{"compound": "MgMn2Se4", "space_group": "Fd-3m", "system": "spins ferromagnetic", "method": "DFT (LDA)", "maximum spin magnetic moment on a single atom [μ_B]": 2.102}
{"compound": "CaCdBiF", "space_group": "P4/nmm", "method": "DFT (PBEsol)", "elastic stiffness coefficient c33 [GPa]": 61.56, "elastic stiffness coefficient c44 [GPa]": 17.15, "ν_VRH": 0.325, "aggregate compressional wave velocity V_P [km/s]": 3.167, "speed of sound (shear waves, polycrystal) [km/s]": 1.614, "Debye characteristic temperature from elastic data [K]": 191.8}
{"compound": "Sn2S3Se", "space_group": "Ima2", "system": "+0.5% biaxial strain in the (001) plane", "method": "DFT (PBE)", "calculated band gap E_g [eV]": 0.80}
{"compound": "InGaN2", "space_group": "P-4m2", "system": "-2% uniaxial strain along [100]", "method": "DFT (PBE)", "c lattice constant [Å]": 4.900, "mass density [g cm⁻³]": 6.442, "mean NN distance [Å]": 2.032, "shortest N–neighbor distance in the first coordination shell [Å]": 1.985, "maximum first-shell bond length around nitrogen [Å]": 2.163, "avg. transverse strain ε_T [%]": 0.528}